At the r2SCAN + SOC level, rhombohedral Rb₃H₆TeO₆Cl₃ (space group No. 167) shows an Eg (r2SCAN+SOC) of 4.32 eV.

According to r2SCAN, PbVO2(SeO3)F (space group Pbca) has a heat of formation of -1.85 eV per atom.

At the r2SCAN level, rhombohedral Mg₄Au₃ (space group No. 166) shows a worst-axis resistivity scaling figure of merit ρ0 × λ of 23.9 ×10⁻¹⁶ Ω m².

According to r2SCAN+rVV10 shifted to the HSE06 gap, monoclinic C₆H₂₄I₂N₄O₂ (space group No. 14) has a long-wavelength index of refraction of 1.69, an electronic dielectric constant of 2.86, an index of refraction n for 589 nm light of 1.72, a birefringence in the long-wavelength limit of 0.057, an optical anisotropy Δn (589 nm) of 0.061 and a Vd of 38.